DFT results

Hf12Te3S (space group P1), +3.6% biaxial strain in the (001) plane, other dimensions held / rev-vdW-DF2 / electronic density of states near the Fermi level (within about 0.4 eV): 0.668 states/eV per atom